compound; system; functional; remark; initial-state In 1s binding energy relative to the average for indium in the defect-free film [eV]; change in the atom's initial-state In 1s binding energy on introducing the defect [eV]
glassy InGaZnO₄; "In atom (bonded to 4 O; to 5 O without the defect; 2.29 Å from the defect) at an O vacancy (charge +2; the missing O was bonded to 2 In and 1 Zn; nearest metals In at 1.9 Å, In at 2.3 Å, Zn at 2.4 Å, Ga at 3.4 Å and Ga at 3.5 Å)"; DFT (r2SCAN); "not checked against measurements; a learned potential made the glass; includes a lasting rearrangement of the glass; without the cell's charged background, about 0.2 eV higher per unit of positive charge; with the core hole its sign may differ"; -0.25; -0.01